{"compound": "gaseous TaF(NH2)⁺", "system": "triplet, cation of: amidofluorotantalum", "method": "ωB97X-D3(BJ)", "remark": "a ground state's spin is unsure", "d(Ta–F) [Å]": 1.823, "d(Ta–N) [Å]": 1.904, "θ_F-Ta-N [°]": 121}
{"compound": "gas-phase protonolysis TS for TaF5 + H2O2 → Ta(OOH)F4 + HF", "system": "singlet PES", "method": "ωB97X-D3(BJ)", "Ta···F separation in the bond undergoing cleavage [Å]": 2.21, "Mayer bond order of the breaking Ta–F bond": 0.41, "H···O separation in the bond undergoing cleavage [Å]": 1.36, "Mayer bond order of the breaking H–O bond": 0.31, "r(Ta–O) for the bond being formed [Å]": 2.08, "MBO(Ta···O) for the bond being formed": 0.74}
{"compound": "gaseous TaF2Cl3⁻", "system": "doublet, anion of: trichlorodifluorotantalum", "method": "ωB97X-D3(BJ)", "Ta–F interatomic distance (central atom to ligand) [Å]": 1.888, "length of the shortest bond between central Ta and ligand Cl [Å]": 2.346, "longest Ta–Cl distance from the central atom to a ligand [Å]": 2.424, "smallest Cl–Ta–Cl bond angle [°]": 93, "largest ∠Cl–Ta–Cl [°]": 174, "smallest Cl–Ta–F bond angle [°]": 89}
{"compound": "the transition state of the gas-phase silylation TaF5 + Si2Cl6 → Ta(SiCl3)F4 + SiCl3F", "system": "singlet path", "method": "ωB97X-D3(BJ)", "Ta···F separation in the bond undergoing cleavage [Å]": 2.19, "Mayer bond order of the breaking Ta–F bond": 0.32, "breaking Si–Si bond length [Å]": 2.59, "breaking Si···Si Mayer bond order": 0.63, "r(Ta–Si) for the bond being formed [Å]": 3.12, "MBO(Ta···Si) for the bond being formed": 0.17}
{"compound": "TS of the silylation TaF5(g) + SiH4(g) → Ta(SiH3)F4(g) + HF(g)", "system": "singlet PES", "method": "ωB97X-D3(BJ)", "Ta···F separation in the bond undergoing cleavage [Å]": 2.33, "Mayer bond order of the breaking Ta–F bond": 0.29, "H···Si separation in the bond undergoing cleavage [Å]": 2.24, "Mayer bond order of the breaking H–Si bond": 0.11, "r(Ta–Si) for the bond being formed [Å]": 2.66, "MBO(Ta···Si) for the bond being formed": 0.88}